Computed values

r²SCAN gives a Zn atom (bonded to 4 O; 3.16 Å from the defect) at an O vacancy (charge 0; the missing O was bonded to 5 Zn; nearest metals Zn at 1.9 Å, Zn at 2.0 Å, Zn at 2.1 Å, Zn at 2.4 Å and Zn at 2.6 Å) in gallium zinc oxide (amorphous, 1 Ga per 5 Zn) (remark: not checked against measurements; a learned potential made the glass; with the core hole its sign may differ) an initial-state Zn 1s binding-energy shift (relative to its element's mean in the defect-free film) of -0.36 eV and an initial-state Zn 1s binding-energy shift (relative to the same atom without the defect) of 0.10 eV.
r²SCAN gives a Zn atom (bonded to 4 O; 2.97 Å from the defect) at interstitial H (charge -1; as a hydroxyl; nearest metals Zn at 2.2 Å, Zn at 2.4 Å, Ga at 2.4 Å, Zn at 2.7 Å and Zn at 2.8 Å) in amorphous In-Ga-Zn oxide (In:Ga:Zn = 1:3:6) (remark: not checked against measurements; a learned potential made the glass; metals trap two of the electrons, and in HSE06 such forms are almost never as stable as charge +1; includes a lasting rearrangement of the glass; without the cell's charged background, about 0.2 eV higher per unit of positive charge; with the core hole its sign may differ) an initial-state Zn 1s binding-energy shift (relative to its element's mean in the defect-free film) of -0.15 eV and an initial-state Zn 1s binding-energy shift (relative to the same atom without the defect) of -0.37 eV.
r²SCAN gives a Zn atom (bonded to 2 O and 1 H; to 4 O without the defect; 1.32 Å from the defect) at an O vacancy holding one H (charge -1; as H on metal; the missing O was bonded to 1 Ga and 3 Zn; nearest metals Zn at 1.3 Å, Ga at 1.7 Å, Zn at 2.0 Å, Zn at 2.1 Å and Zn at 3.2 Å) in gallium zinc oxide (amorphous, 1 Ga per 2 Zn) (remark: not checked against measurements; a learned potential made the glass; it may ionize in a larger cell; metals trap two of the electrons, and in HSE06 such forms are almost never as stable as charge +1; without the cell's charged background, about 0.2 eV higher per unit of positive charge; with the core hole its sign may differ) an initial-state Zn 1s binding-energy shift (relative to its element's mean in the defect-free film) of 0.59 eV and an initial-state Zn 1s binding-energy shift (relative to the same atom without the defect) of 0.36 eV.